First-principles data

With HSE06, we obtain for Hf on Y's site next to interstitial H in cubic Y2O3 in Ia-3 (charge -1, spin 1/2, on the Y site with 6 O at a mean 2.28 Å, about C1 symmetry, nucleus: O with 4 Y at 2.21 to 2.30 Å, 2.25 Å from the atom with the most spin) an isotropic hyperfine parameter a for ¹⁷O of -14.6 MHz, a uniaxial hyperfine constant b of the oxygen-17 nucleus (A∥ = a + 2b) of -3.39 MHz, a N↑ − N↓ in the atom's Voronoi cell of 0.064 electrons, a spin-up minus spin-down s occupation in the atom's PAW sphere of 0.002 electrons and a l = 1 component of the spin population in the atom's PAW sphere of 0.013 electrons.

Calculations on the reaction I(g) → I(surface) on clean Rh(100) surface after uptake of 3.5 I atoms/nm² (1.15 nm² cell) with RPBE//r2SCAN+rVV10 (remark: r2SCAN+rVV10 missed its lab check; r2SCAN+rVV10's magnetism here may be an artefact) yield a cumulative average reaction energy up to this coverage, starting from zero of -2.96 eV.

Calculations on a silicon substitutional on selenium in ordered Mg$_{0.125}$Zn$_{0.875}$Se in F$\bar{4}$3m, no. 216 (an ordered alloy, on the 16e site with 4 Zn neighbours at a mean 2.47 Å, in the growth that favours it most, with chemical potentials relative to the elements of 0 eV for Si and -1.7 eV for Se) with r2SCAN with HSE06 band edges (remark: not checked against measurements) yield a formation energy at the VBM for charge state +3 of 1.23 eV, a formation energy at the VBM for charge state +2 of 1.46 eV, a formation energy at the VBM for charge state +1 of 2.13 eV, a formation energy at the VBM for charge state 0 of 2.69 eV and a formation energy at the VBM for charge state -2 of 5.88 eV.

With r2SCAN, we obtain for an O atom (bonded to 2 In and 1 Zn; 3.14 Å from the defect) at an O vacancy holding two H (charge 0; as two H on metals; the missing O was bonded to 3 In and 1 Ga; nearest metals Ga at 1.8 Å, In at 2.3 Å, In at 2.4 Å, In at 2.5 Å and In at 3.6 Å) in a-InGaZnO (In:Ga:Zn = 10:1:1) (remark: such values missed their lab check; a learned potential made the glass; includes a lasting rearrangement of the glass) a C_Q (e²qQ/h) of ¹⁷O of 4.65 MHz and an asymmetry parameter of the nuclear quadrupole interaction of 0.15.